Computed values

## CuCd2AlTe4 [I-42m, tetragonal]
an optimally tuned hybrid (PBE-based, with a spin-orbit correction) results
theoretical band gap indirectness (E_dir − Eg) from the optimally tuned hybrid: 0.00 eV

## ordered In0.5Al0.5F2 [Pmc21, orthorhombic]
an optimally tuned hybrid (PBE-based, with a spin-orbit correction) results
theoretical band gap indirectness (E_dir − Eg) from the optimally tuned hybrid: 0.67 eV